Calculated properties

substitutional N on the O site in amorphous In-Zn-O (In:Zn = 1:1), mean of 5 sites, defect anion surrounded by 3 In and 1 Zn, Fermi energy at the conduction band edge, with respect to 1/2 N2 and 1/2 O2; HSE06 hybrid DFT (remark: a learned potential made the glass; not checked against measurements, and a related check on crystals missed); E_f (q = -1): 4.22 eV